Simulation summary

Compound	Space group	Case	Theory	Remark	E_form [eV]
Ir₇Ga	Fm3̄m, No. 225	neutral Ir-on-Ga antisite defect (IrGa), 32-atom cell, Ga-rich	SevenNet-0 (machine-learned potential)	-	0.90
HfTa₃C₂	P6₃/mmc, No. 194	neutral H at an interstitial site (Hᵢ), 48-atom cell, from the pure elements	r2SCAN+rVV10	-	-0.88
Ti₄N₃	Cmmm, No. 65	neutral Ti vacancy (VTi) (4-fold site), 28-atom cell, N-rich	r2SCAN meta-GGA	-	-0.05
HfZrCr₄	F4̄3m, No. 216	neutral Hf vacancy (VHf), 24-atom cell, from the pure elements	HSE06 hybrid DFT	doubtful: it includes the strain energy of another functional's geometry	6.05
Sc₈AgGa₂	C2/m, No. 12	neutral Sc vacancy (VSc) (10-fold site), 33-atom cell, from the pure elements	r2SCAN meta-GGA	-	0.81
YRhPdIn	F4̄3m, No. 216	neutral In-on-Rh antisite defect (InRh), 32-atom cell, from the pure elements	N12	doubtful: it includes the strain energy of another functional's geometry	0.90
MgHg₄SeTe₄	Imm2, No. 44	neutral Se-on-Hg antisite defect (SeHg) (site 1 of 4), 30-atom cell, from the pure elements	OFR2	doubtful: it includes the strain energy of another functional's geometry	1.39
V₂ReMoS₈	Pmm2, No. 25	neutral S vacancy (Vac_S) (next to 2 Re and 1 V), 24-atom cell, from the pure elements	HSE06 hybrid DFT	doubtful: it includes the strain energy of another functional's geometry	2.91